First-principles data

At the r²SCAN+rVV10 level, one H2 molecule in hydrogenated amorphous silicon carbonitride (a-SiCN:H, 39 at.% H, Si36N22C28H54 cell) (remark: not checked against measurements; the glass is a bond-switching model; in some cells what the saddle joins is unconfirmed, or the top is approximate, as no saddle converged) shows a median percolation barrier for permeation through 5 glass cells, each measured from the free gas of 0.14 eV, an E_perm incl. ZPE (top of easiest path through the glass vs. free gas, median of 5 cells) of 0.22 eV, a median migration energy Em of 5 model cells (deepest site to the peak of the lowest-barrier path across the glass) of 0.26 eV and a ZPE-corrected Ea for diffusion (energy maximum on the lowest-barrier route through the amorphous solid, relative to the deepest site, median of 5 cells) of 0.28 eV.
According to r²SCAN on r²SCAN+rVV10 geometries, one Ar atom in a-C:H with a hydrogen content of 36 at.% (simulation cell C96H54) (bottleneck of one cell, d(center–nearest atom) = 1.46 Å in the unperturbed host, guest–host d_min = 1.93 Å for Ar···H) (remark: not checked against measurements; the glass is a bond-switching model) has an ETS − E_gas for permeation (TS: highest point of the easiest path through the glass, gas: free-gas reference state) of 3.27 eV and a diffusion barrier (highest point on the lowest-barrier path through the glass, relative to the lowest-energy site) of 3.32 eV.
At the r²SCAN+rVV10 level, one HF molecule in BPSG with an atomic ratio B:P:Si = 3:2:14 (modeled as Si28B6P4O75) (migration bottleneck in a single cell, within a ring of 5 Si, 1 B, 1 P and 7 O, nearest atom of the unperturbed glass 2.23 Å from the center, H–O the shortest contact at 1.66 Å) (remark: not checked against measurements; the glass is a bond-switching model; for the intact gas, which may also react with the glass) shows an ETS − E_gas for permeation (TS: highest point of the easiest path through the glass, gas: free-gas reference state) of -0.16 eV, a diffusion barrier (highest point on the lowest-barrier path through the glass, relative to the lowest-energy site) of 0.54 eV and a zero-point contribution to the permeation barrier of 0.08 eV.
At the r²SCAN on r²SCAN+rVV10 geometries level, one Ne atom in densified amorphous SiO2 (remark: not checked against measurements; the glass is a bond-switching model) shows a median percolation barrier for permeation through 5 glass cells, each measured from the free gas of 0.95 eV and a median migration energy Em of 5 model cells (deepest site to the peak of the lowest-barrier path across the glass) of 1.00 eV.
According to r²SCAN+rVV10, one H2O molecule in SiN:H (amorphous, H content 20 at.%, model Si44N62H26) (one amorphous cell, at the diffusion path's bottleneck, nearest atom 0.62 Å from its center in the gas-free matrix, minimum penetrant–matrix distance H–H 1.40 Å) (remark: not checked against measurements; the glass is a bond-switching model; for the intact gas, which may also react with the glass) has an ETS − E_gas for permeation (TS: highest point of the easiest path through the glass, gas: free-gas reference state) of 1.63 eV, a diffusion barrier (highest point on the lowest-barrier path through the glass, relative to the lowest-energy site) of 2.32 eV and a zero-point contribution to the permeation barrier of 0.09 eV.
According to rev-vdW-DF2 on r²SCAN+rVV10 geometries, one CO2 molecule in methyl-terminated OSG (SiCOH) with Me/Si ≈ 0.67 (Si27C18O45H54 cell) (bottleneck of one cell, d(center–nearest atom) = 1.99 Å in the unperturbed host, guest–host d_min = 2.29 Å for O···H) (remark: not checked against measurements; the glass is a bond-switching model; one of the path's saddles is unconfirmed, so the barrier may be too low; a lower path may be missing) has an ETS − E_gas for permeation (TS: highest point of the easiest path through the glass, gas: free-gas reference state) of 0.12 eV and a diffusion barrier (highest point on the lowest-barrier path through the glass, relative to the lowest-energy site) of 0.40 eV.
According to r²SCAN on r²SCAN+rVV10 geometries, one Cl2 molecule in amorphous Si4O5N2 (at one cell's bottleneck, in a ring of 6 Si, 3 N and 3 O atoms, centred 1.85 Å from the nearest atom of the undisturbed glass, closest contact Cl to Si 2.66 Å) (remark: not checked against measurements; a learned potential made the glass; for the intact gas, which may also react with the glass) has an ETS − E_gas for permeation (TS: highest point of the easiest path through the glass, gas: free-gas reference state) of 3.20 eV and a diffusion barrier (highest point on the lowest-barrier path through the glass, relative to the lowest-energy site) of 3.21 eV.
At the r²SCAN+rVV10 level, one H2 molecule in ZrO2 in non-crystalline form (remark: not checked against measurements; a learned potential made the glass; for the intact gas, which may also react with the glass; in some cells the gas reacts beyond the saddle, or a lower path may be missing) shows a median percolation barrier for permeation through 5 glass cells, each measured from the free gas of 2.02 eV, an E_perm incl. ZPE (top of easiest path through the glass vs. free gas, median of 5 cells) of 2.20 eV, a median migration energy Em of 5 model cells (deepest site to the peak of the lowest-barrier path across the glass) of 1.73 eV and a ZPE-corrected Ea for diffusion (energy maximum on the lowest-barrier route through the amorphous solid, relative to the deepest site, median of 5 cells) of 1.77 eV.
According to r²SCAN on r²SCAN+rVV10 geometries, one H2 molecule in organosilicate glass (SiCOH) with CH3/Si = 1/3 (Si30C10O55H30 model) (at the limiting constriction of one model cell, a ring with 11 Si and 11 O, centered 1.76 Å from the closest atom of the gas-free glass, tightest contact H–H at 2.01 Å) (remark: not checked against measurements; the glass is a bond-switching model) has an ETS − E_gas for permeation (TS: highest point of the easiest path through the glass, gas: free-gas reference state) of 0.40 eV and a diffusion barrier (highest point on the lowest-barrier path through the glass, relative to the lowest-energy site) of 0.43 eV.
According to r²SCAN+rVV10, one HCl molecule in amorphous SiO2 with one OH group to six Si (modelled as Si36O75H6) (remark: not checked against measurements; the glass is a bond-switching model; in some cells the top is approximate, as no saddle converged, or a lower path may be missing) has a median percolation barrier for permeation through 5 glass cells, each measured from the free gas of 0.70 eV, an E_perm incl. ZPE (top of easiest path through the glass vs. free gas, median of 5 cells) of 0.76 eV, a median migration energy Em of 5 model cells (deepest site to the peak of the lowest-barrier path across the glass) of 1.16 eV and a ZPE-corrected Ea for diffusion (energy maximum on the lowest-barrier route through the amorphous solid, relative to the deepest site, median of 5 cells) of 1.16 eV.
At the rev-vdW-DF2 on r²SCAN+rVV10 geometries level, one triplet O2 molecule in HfSiO4 in non-crystalline form (at the bottleneck of one cell, ring of 3 Hf, 4 Si and 7 O atoms, centered 1.88 Å from the nearest atom of the unperturbed glass, shortest contact O–O 2.37 Å) (remark: not checked against measurements; a learned potential made the glass; bonds of the glass change; the search can miss sites where the gas takes an electron or reacts; the energy may include a settling of the glass) shows an ETS − E_gas for permeation (TS: highest point of the easiest path through the glass, gas: free-gas reference state) of 1.60 eV and a diffusion barrier (highest point on the lowest-barrier path through the glass, relative to the lowest-energy site) of 1.64 eV.
According to r²SCAN+rVV10, one CO2 molecule in H-free amorphous silicon oxycarbide with 9 at.% C (Si42C10O64 model) (one amorphous cell, at its Si9O9 ring bottleneck, nearest atom 2.43 Å from the center in the gas-free matrix, minimum penetrant–matrix distance C–O 2.52 Å) (remark: not checked against measurements; the glass is a bond-switching model; for the intact gas, which may also react with the glass) has an ETS − E_gas for permeation (TS: highest point of the easiest path through the glass, gas: free-gas reference state) of 0.14 eV, a diffusion barrier (highest point on the lowest-barrier path through the glass, relative to the lowest-energy site) of 0.65 eV and a zero-point contribution to the permeation barrier of 0.04 eV.
According to r²SCAN on r²SCAN+rVV10 geometries, one N2 molecule in SiOCN (amorphous, 11 at% H, model formula Si40O40N18C10H14) (at one cell's bottleneck, in a ring of 8 Si, 1 C, 2 N and 5 O atoms, centred 2.14 Å from the nearest atom of the undisturbed glass, closest contact N to H 2.38 Å) (remark: not checked against measurements; the glass is a bond-switching model; for the intact gas, which may also react with the glass) has an ETS − E_gas for permeation (TS: highest point of the easiest path through the glass, gas: free-gas reference state) of 0.54 eV and a diffusion barrier (highest point on the lowest-barrier path through the glass, relative to the lowest-energy site) of 0.58 eV.
According to rev-vdW-DF2 on r²SCAN+rVV10 geometries, one triplet O2 molecule in hydrogenated amorphous silicon carbide (SiC:H) with 42% H (modelled as Si40C44H60) (at one cell's bottleneck, centred 1.3 Å from the nearest atom of the undisturbed glass, closest contact O to H 2.06 Å) (remark: not checked against measurements; the glass is a bond-switching model; the search can miss sites where the gas takes an electron or reacts) has an ETS − E_gas for permeation (TS: highest point of the easiest path through the glass, gas: free-gas reference state) of 0.87 eV and a diffusion barrier (highest point on the lowest-barrier path through the glass, relative to the lowest-energy site) of 1.09 eV.
According to PBE0-D3(BJ) on r²SCAN+rVV10 geometries, one CO2 molecule in phosphosilicate glass with one P to eight Si (modelled as Si32P4O74) (remark: not checked against measurements; the glass is a bond-switching model; in some cells what the saddle joins is unconfirmed, or the barrier is only a lower bound for its path) has a median percolation barrier for permeation through 5 glass cells, each measured from the free gas of 0.77 eV and a median migration energy Em of 5 model cells (deepest site to the peak of the lowest-barrier path across the glass) of 1.18 eV.
At the r²SCAN on r²SCAN+rVV10 geometries level, one Kr atom in amorphous Al2O3 (at one cell's bottleneck, in a ring of 5 Al and 5 O atoms, centred 1.56 Å from the nearest atom of the undisturbed glass, closest contact Kr to O 2.46 Å) (remark: not checked against measurements; a learned potential made the glass; bonds of the glass change; one of the path's saddles is unconfirmed, so the barrier may be too low; a lower path may be missing; the top is approximate, as no saddle converged) shows an ETS − E_gas for permeation (TS: highest point of the easiest path through the glass, gas: free-gas reference state) of 6.81 eV and a diffusion barrier (highest point on the lowest-barrier path through the glass, relative to the lowest-energy site) of 5.18 eV.
At the r²SCAN+rVV10 level, one He atom in Zr2Al2O7 in non-crystalline form (at the bottleneck of one simulation cell, within a ring of 3 Al, 1 Zr and 4 O, centered 1.66 Å from the nearest atom of the unperturbed glass, shortest contact He···O 1.97 Å) (remark: not checked against measurements; a learned potential made the glass) shows an ETS − E_gas for permeation (TS: highest point of the easiest path through the glass, gas: free-gas reference state) of 1.95 eV, a diffusion barrier (highest point on the lowest-barrier path through the glass, relative to the lowest-energy site) of 1.79 eV and a zero-point contribution to the permeation barrier of 0.10 eV.
According to r²SCAN on r²SCAN+rVV10 geometries, one H2O molecule in amorphous Si40O70 (SiOₓ, x = 1.75) (remark: not checked against measurements; the glass is a bond-switching model) has a median percolation barrier for permeation through 5 glass cells, each measured from the free gas of 0.48 eV and a median migration energy Em of 5 model cells (deepest site to the peak of the lowest-barrier path across the glass) of 0.80 eV.
At the PBE0-D3(BJ) on r²SCAN+rVV10 geometries level, one H2O molecule in Ta2O5 in non-crystalline form (one amorphous cell, at its Ta7O7 ring bottleneck, nearest atom 1.98 Å from the center in the gas-free matrix, minimum penetrant–matrix distance H–O 1.80 Å) (remark: not checked against measurements; a learned potential made the glass; bonds of the glass change; for the intact gas, which may also react with the glass; one of the path's saddles is unconfirmed, so the barrier may be too low; a lower path may be missing) shows an ETS − E_gas for permeation (TS: highest point of the easiest path through the glass, gas: free-gas reference state) of 0.98 eV and a diffusion barrier (highest point on the lowest-barrier path through the glass, relative to the lowest-energy site) of 1.87 eV.
According to r²SCAN on r²SCAN+rVV10 geometries, one CO molecule in hydrogenated amorphous silicon, with 10% H (modelled as H12Si108) (at one cell's bottleneck, in a ring of 16 Si atoms, centred 1.37 Å from the nearest atom of the undisturbed glass, closest contact C to H 1.89 Å) (remark: not checked against measurements; a learned potential made the glass; for the intact gas, which may also react with the glass) has an ETS − E_gas for permeation (TS: highest point of the easiest path through the glass, gas: free-gas reference state) of 1.77 eV and a diffusion barrier (highest point on the lowest-barrier path through the glass, relative to the lowest-energy site) of 1.47 eV.
According to r²SCAN+rVV10, one Ne atom in hydrogenated amorphous silicon carbonitride (a-SiCN:H, 21 at.% H, Si46N32C26H28 cell) (bottleneck in one cell, ring of 6 Si + 3 C + 3 N, center 1.47 Å from the closest atom of the pristine glass, closest contact d(Ne–H) = 1.87 Å) (remark: not checked against measurements; the glass is a bond-switching model) has an ETS − E_gas for permeation (TS: highest point of the easiest path through the glass, gas: free-gas reference state) of 1.93 eV, a diffusion barrier (highest point on the lowest-barrier path through the glass, relative to the lowest-energy site) of 2.04 eV and a zero-point contribution to the permeation barrier of 0.04 eV.
According to PBE0-D3(BJ) on r²SCAN+rVV10 geometries, one He atom in TiO2 in non-crystalline form (bottleneck of one cell, d(center–nearest atom) = 1.77 Å in the unperturbed host, guest–host d_min = 2.03 Å for He···O) (remark: not checked against measurements; a learned potential made the glass; what the saddle joins is unconfirmed; the barrier is only a lower bound for its path) has an ETS − E_gas for permeation (TS: highest point of the easiest path through the glass, gas: free-gas reference state) of 1.28 eV and a diffusion barrier (highest point on the lowest-barrier path through the glass, relative to the lowest-energy site) of 1.14 eV.
According to r²SCAN on r²SCAN+rVV10 geometries, one H2 molecule in AlN in non-crystalline form (one amorphous cell, at its Al3N3 ring bottleneck, nearest atom 1.74 Å from the center in the gas-free matrix, minimum penetrant–matrix distance H–N 1.70 Å) (remark: not checked against measurements; a learned potential made the glass; for the intact gas, which may also react with the glass) has an ETS − E_gas for permeation (TS: highest point of the easiest path through the glass, gas: free-gas reference state) of 4.53 eV and a diffusion barrier (highest point on the lowest-barrier path through the glass, relative to the lowest-energy site) of 3.79 eV.
According to r²SCAN on r²SCAN+rVV10 geometries, one He atom in GeS2 in non-crystalline form (bottleneck of one cell, d(center–nearest atom) = 2.71 Å in the unperturbed host, guest–host d_min = 2.75 Å for He···S) (remark: not checked against measurements; a learned potential made the glass) has an ETS − E_gas for permeation (TS: highest point of the easiest path through the glass, gas: free-gas reference state) of 0.19 eV and a diffusion barrier (highest point on the lowest-barrier path through the glass, relative to the lowest-energy site) of 0.19 eV.
At the rev-vdW-DF2 on r²SCAN+rVV10 geometries level, one Kr atom in HfO2 in non-crystalline form (at the bottleneck of one cell, in a ring of 5 Hf and 5 O atoms, centered 0.69 Å from the nearest atom of the unperturbed glass, shortest contact Kr–Hf 2.53 Å) (remark: not checked against measurements; a learned potential made the glass; bonds of the glass change; a lower path may be missing) shows an ETS − E_gas for permeation (TS: highest point of the easiest path through the glass, gas: free-gas reference state) of 6.63 eV and a diffusion barrier (highest point on the lowest-barrier path through the glass, relative to the lowest-energy site) of 5.22 eV.
At the r²SCAN+rVV10 level, one H2O molecule in amorphous Si2N2O (remark: not checked against measurements; a learned potential made the glass; for the intact gas, which may also react with the glass; in some cells the gas reacts beyond the saddle) shows a median percolation barrier for permeation through 5 glass cells, each measured from the free gas of 2.70 eV, an E_perm incl. ZPE (top of easiest path through the glass vs. free gas, median of 5 cells) of 2.83 eV, a median migration energy Em of 5 model cells (deepest site to the peak of the lowest-barrier path across the glass) of 3.39 eV and a ZPE-corrected Ea for diffusion (energy maximum on the lowest-barrier route through the amorphous solid, relative to the deepest site, median of 5 cells) of 3.40 eV.
At the r²SCAN on r²SCAN+rVV10 geometries level, one HF molecule in SiBCN (amorphous, 8 at% H, model formula Si28B24N54C8H10) (remark: not checked against measurements; the glass is a bond-switching model; for the intact gas, which may also react with the glass; may be too low, as a cell with no path isn't counted; in some cells the gas reacts beyond the saddle) shows a median percolation barrier for permeation through 3 glass cells, each measured from the free gas of 0.03 eV and a median migration energy Em of 3 model cells (deepest site to the peak of the lowest-barrier path across the glass) of 0.72 eV.
At the rev-vdW-DF2 on r²SCAN+rVV10 geometries level, one H2 molecule in amorphous organosilicate dielectric (SiCOH) with a CH2 bridge fraction of 0.25 (model composition Si32C16O48H32) (passing through a ring of 8 Si, 2 C and 6 O at one cell's bottleneck, centered 1.54 Å from the nearest atom of the glass before gas insertion, closest approach H to H 2.17 Å) (remark: not checked against measurements; the glass is a bond-switching model; the top is approximate, as no saddle converged) shows an ETS − E_gas for permeation (TS: highest point of the easiest path through the glass, gas: free-gas reference state) of 0.30 eV and a diffusion barrier (highest point on the lowest-barrier path through the glass, relative to the lowest-energy site) of 0.44 eV.